* InZnTiHf in P4mm, No. 99: HISS lowest optical-branch frequency at the BZ center (negative for an imaginary mode) 99.56 cm-1
* CdAgCsO2 in C2/m, No. 12: r²SCAN reciprocal of the direction-averaged inverse hole effective mass 1.532 m_0